compound  system  functional  remark  out-of-plane electronic polarizability per unit area divided by ε_0 (slope of potential step vs. field) [Å]
CuInP2S6-type monolayer of CuGaP2S6 in its polar form  the polar form is taken with its dipole pointing up, in an applied vertical field D/ε0, positive upward, atoms held fixed  DFT (LDA)  not checked against measurements  5.12